Computed values

* TaRh in #123: SG4 lowest optical phonon frequency at Γ (imaginary shown as negative) 141.5 cm^-1
* Ba2CrNbS4O2 in I4/mmm: MACE-MPA-0 (machine-learned potential) (remark: not the ground state) highest Gamma-point phonon wavenumber of the calculated cell 649.4 cm^-1
* PbYAgS<sub>2</sub>Se in #63: CAM-B3LYP theoretical VBM–CBM gap 4.5 eV
* Nb3TiC2Ge2 in P3m1: hybrid DFT (HSE06) formation energy from the elements -0.7 eV atom⁻¹
* RuNi2Cu in P-6m2, -1.5% uniaxial strain along [1-100]: DFT (r2SCAN) electron-phonon interaction constant lambda 0.299, mean free path of electrons at 300 K 7.524 nm
* InAl2PAs2 in I-4m2: HSE06@PBE theoretical VBM–CBM gap 2.0 eV
* ZrPtIn in P63/mmc: DFT (r2SCAN) volume per atom 19 Å^3/atom
* B<sub>2</sub>NP in #26, +2.4% biaxial strain in the (001) plane: PET-OMat-S (machine-learned potential) volume per atom 9 Å^3/atom